First-principles data

Compound, Space group, Case, Functional, Remark, Result
"NH₂/NH-terminated β-Si₃N₄(0001) (6.0 NH₂ nm⁻², 6.0 NH nm⁻²)", -, "loss peak (mostly the scissor of NH2 bonded to Si) in the infrared difference spectrum (after less before, reacting groups only, field normal to the surface, 20 cm-1 line width) of the step N-H* + MoCl5 → N-MoCl4* + HCl, cell area 1.5 nm²", r2SCAN+rVV10, such values missed their lab check in r2SCAN+rVV10; the product may have lower forms, harmonic wavenumber 1537 cm-1
H:Si(001)-2×1, -, "band of the rock of SiH2 bonded to two Si (the higher in wavenumber of 2 such; one mode per cell) at the reacting site before the step H* + H* → H2(g) (with both atoms from the first of two neighbouring top atoms that aren't dimerised (SiH-H and SiH-H); each site atom also has an outer H), cell area 2.4 nm²", GGA-PBEsol, "less sure, as it couples to atoms that were held", harmonic wavenumber 391 cm-1
OH-terminated α-cristobalite SiO₂(101) with 4.9 single Si-OH groups per nm², -, "band of the antisymmetric C-H stretch of CH3 bonded to N (the highest in wavenumber of 3 such; one mode per cell) at the reacting site after the step O-H* + Mo(NtBu)2(NMe2)2 → O-Mo(NtBu)2(NMe2)* + HNMe2, cell area 1.6 nm²", rev-vdW-DF2, such values missed their lab check in r2SCAN+rVV10; the product may have lower forms, harmonic wavenumber 3042 cm-1
hydroxylated α-Al₂O₃(0001) (15.3 bridging OH/nm²), -, "band of the O-H stretch of hydrogen-bonded OH bonded to two Al and Hf (2 modes per cell) at the reacting site before the step O-HfCl3* + H2O → O-HfCl2(OH)* + HCl (earlier: HfCl4 binds at O-H and loses Cl as HCl), cell area 1.4 nm²", GGA-PBEsol, such values missed their lab check in r2SCAN+rVV10, harmonic wavenumber (intensity-weighted mean) 3170 cm-1
anatase O₂Ti, I4₁/amd, "hydrogen at an interstitial site next to hydrogen at an interstitial site, charge +2, C2h symmetry, local vibrational mode: the highest of 4, shared by the defect's H and H", PBEsol at r2SCAN's lattice, -, harmonic wavenumber 3413 cm-1
dimerized Ge(100)-(2×1) slab with one Ge–OH and one Ge–H bond per dimer (all Ge–OH on the same side of the row), -, "band of the N-C stretch of CH3 bonded to N (mixed with the C-C stretch of CH3 bonded to C; skeletal bend at Hf bonded to three N and O; the lower in wavenumber of 2 such; one mode per cell) at the reacting site after the step O-H* + Hf(NEtMe)4 → O-Hf(NEtMe)3* + HNEtMe, cell area 1.3 nm²", r2SCAN+rVV10, the product may have lower forms, harmonic wavenumber 1029 cm-1
monoclinic HfO₂, P2₁/c, "indium-on-hafnium substitution next to hydrogen at an interstitial site, charge 0, C1 symmetry, local vibrational mode: the highest of 2, mainly a stretch of O-H", r²SCAN, -, harmonic wavenumber 3573 cm-1; harmonic wavenumber (D in place of the defect's H) 2598 cm-1; harmonic wavenumber (¹⁸O in place of ¹⁶O at an O 0.97 Å from the defect's H) 3562 cm-1
pristine Ru(0001), -, "band of the C-H stretch of CH2 bonded to C and three Ru (the higher in wavenumber of 2 such; one mode per cell) at the reacting site before the step Et* + H* → C2H6 (earlier: C2H6 dissociates at a bond to H), cell area 1.0 nm²", rev-vdW-DF2, such values missed their lab check in r2SCAN+rVV10, harmonic wavenumber 2332 cm-1
4H-CSi, -, "arsenic-on-silicon substitution next to a magnesium-on-silicon substitution, 4H polytype, charge +1, Cs symmetry, local vibrational mode: the highest of 4, mostly of atoms other than the defect's Mg, in a phonon gap", HSE06 at r2SCAN's lattice, "its lab check passed, but had no case like this", harmonic wavenumber 702 cm-1